| Formula | Space group | Case | Functional | Average carrier speed at the Fermi level [×10⁵ m/s] |
|---|---|---|---|---|
| Sr-Tl compound SrTl | Pm-3m, no. 221 | crystal structure from r2SCAN | DFT (r2SCAN) | 9.29 |